At the DFT-r2SCAN level, substitutional Se on the O site (Se$_\text{O}$) (site 3 of 3) in Ba$_5$Nb$_4$O$_{15}$ (P$\bar{3}$m1) (site fraction 1/15) shows a lattice parameter along the a axis of 6.084 Å, a lattice parameter c of 12.11 Å, an average nearest-neighbor distance at the doped site of 2.553 Å and a change in average atomic volume of 8.606 %.

At the DFT-r2SCAN level, substitutional Ti on the Ta site (Ti$_\text{Ta}$) in TaNb$_5$As$_2$P$_4$ (P1) (site fraction 1/4) shows a lattice parameter along the a axis of 3.377 Å, a length of lattice vector b of 3.374 Å, a lattice parameter c of 17.49 Å, a mean dopant–neighbour distance over the 6 closest atoms of 2.539 Å and a change in average atomic volume of -0.028 %.

At the DFT-r2SCAN level, YNi$_4$Ga$_2$Al (R$\bar{3}$m) shows a lattice parameter along the a axis of 4.021 Å, a lattice parameter c of 24.35 Å, a ρ$_{calc}$ of 7.163 g cm⁻³, a mean NN distance of 2.431 Å and a shortest nearest-neighbor distance of 2.295 Å.

At the DFT-r2SCAN level, substitutional Si on the Al site (Si$_\text{Al}$) (13-fold site) in Ti$_6$Pt$_7$Al$_{16}$ (Fm$\bar{3}$m) (site fraction 1/16) shows a lattice parameter along the a axis of 12.14 Å, a mean dopant–neighbour distance over the 13 closest atoms of 2.860 Å and a change in average atomic volume of -0.447 %.